First-principles data

When ZrTi2MoN4 [R3m] (at 3 GPa) is calculated with DFT-PBE, the density of electronic states g(E) within roughly 0.2 eV on either side of the Fermi level is 0.458 states/eV per atom.
When Sc2In2AlN5 [Imm2] (+6.75% shear strain between [100] and [010]) is calculated with DFT (LDA) (remark: doubtful), the average electron effective mass is 0.18 m_0.
When Hf2ZrSSe5 [P3m1] (+1.6% biaxial strain in the (0001) plane) is calculated with PBE+D3(BJ), the relative change in the (0001) interplanar spacing is -0.648 %.
We ran PET-MAD-S 1.6+D3(BJ) (machine-learned potential) on rock salt magnesium sulphide and found that its Voigt–Reuss–Hill shear modulus is 58.33 GPa, its Hill Young's modulus E<sub>H</sub> is 142.5 GPa, its Hill-averaged Poisson ratio is 0.222, its longitudinal sound speed in the polycrystalline material is 7.770 km s⁻¹, its transverse sound velocity v<sub>t</sub> of the polycrystalline aggregate is 4.647 km s⁻¹ and its Debye characteristic temperature from elastic data is 591.7 K.